Calculations on one He atom in amorphous In2O3 (at one cell's lowest site, centred 2.41 Å from the nearest atom of the undisturbed glass, closest contact He to O 2.50 Å) with PBE0-D3(BJ) on r2SCAN+rVV10 geometries (remark: not checked against measurements; a learned potential made the glass) yield a solution energy E_sol (gas-phase reference, negative = bound) of 0.17 eV.

Calculations on an O atom (bonded to 2 Ga and 1 Zn; 3.29 Å from the defect) at an O vacancy (charge 0; the missing O was bonded to 1 In, 1 Ga and 2 Zn; nearest metals Ga at 1.6 Å, In at 1.6 Å, Zn at 2.7 Å, Zn at 2.9 Å and Ga at 3.1 Å) in non-crystalline In–Ga–Zn oxide with [In]:[Ga]:[Zn] = 1:1:2 with HSE06 on r2SCAN geometries (remark: such values missed their lab check; a learned potential made the glass) yield a C_Q(¹⁷O) of 5.34 MHz.

Calculations on the reaction Si-Si + HCl → Si-Cl + H-Si of one molecule with one Si-Si bond in silicon (amorphous, hydrogenated, 10 at.% H, cell formula H12Si108) (at one reaction site screened for a low transition-state energy, with a 2.29 Å bond, first shell of attacked Si: 4 Si, of leaving Si: 4 Si at 62°, 111° and 138° from that bond) with r2SCAN+rVV10 (remark: a learned potential made the glass; the attacked bond doesn't fully break) yield a theoretical supercell bandgap at the Γ point in the transition state of 1.15 eV and a theoretical Eg (supercell, Γ, product state) of 1.11 eV.

Calculations on CF2 adsorbed on AlN(10-10) with one NH2 on each top Al and one H on each top N (coverage 1.08 per nm², reacted: CHF2 (with H from the surface, on N)) with r2SCAN+rVV10 (remark: not checked against measurements; other products may be lower) yield a reactive chemisorption energy, gas-phase reference (negative = exothermic) of -3.10 eV.

With PBEsol ΔSCF on r2SCAN+rVV10 geometries, we obtain for an O atom (bonded to S and Zn of the surface) of reacted O3 (split into HO2 (with H from the slab, on S) and HOS (with SH from the slab, on Zn)) on zinc-blende ZnS(110) surface with one H2S for every top-layer Zn, a third of them dissociated into SH and H (adsorbed at a surface density of 0.82 × 10¹⁴ per cm²) (remark: not checked against measurements; the surface is metastable, as it has a lower form; other products may be lower) a chemical shift ΔEb of the oxygen 1s binding energy relative to oxygen bonded to oxygen in O3 vapour of -4.22 eV.

Calculations on an O atom (bonded to 3 Ga; 2.78 Å from the defect) at interstitial H (charge -1; as H on metal; nearest metals Ga at 1.6 Å, Ga at 1.8 Å, Ga at 2.8 Å, Ga at 2.9 Å and Ga at 3.0 Å) in Ga2O3 in the amorphous phase with r2SCAN (remark: such values missed their lab check; a learned potential made the glass; usually not the lowest form at this charge) yield a C_Q(¹⁷O) of 5.71 MHz and a η (EFG) of 0.23.

Calculations on a Ga atom (bonded to 4 O; 3.97 Å from the defect) at an O vacancy holding one H (charge -1; as H on metal; the missing O was bonded to 3 Ga; nearest metals Ga at 2.0 Å, Ga at 2.2 Å, Ga at 2.2 Å, Ga at 3.4 Å and In at 3.5 Å) in amorphous In-Ga oxide (In:Ga = 1:5) with HSE06 on r2SCAN geometries (remark: such values missed their lab check; a learned potential made the glass; it may ionize in a larger cell; metals trap two of the electrons, and in HSE06 such forms are almost never as stable as charge +1) yield a NQCC C_Q for Ga-71 of 16.2 MHz.

Calculations on a C atom (bonded to 3 H and C; one of 4 alike) of intact adsorbed Hf(NEtMe)4 on bare Al(111) (coverage 0.69 per nm²) with r2SCAN ΔSCF on r2SCAN+rVV10 geometries (remark: not checked against measurements) yield an initial-state part of the C 1s shift (relative to C bonded to 3 H and C in gaseous Hf(NEtMe)4, after adding the adsorbate-free surface's work function) of 1.06 eV.